Computed values

| crystal | symmetry | case | method | result |
|---|---|---|---|---|
| tetragonal Cs2CuMnI6 | No. 139 | - | DFT (r2SCAN) | volume 39.9 Å³/atom |
| monoclinic SrLa2InN | No. 10 | germanium substituting for indium, 1 in 6 | DFT-PBEsol | ΔE_sub -0.38 eV |